Compound & Space group & Theory & Largest local spin magnetic moment μ_spin [μB] \\
\hline
BaCo2O3 & P2/m, No. 10 & HSE06 & 0.936 \\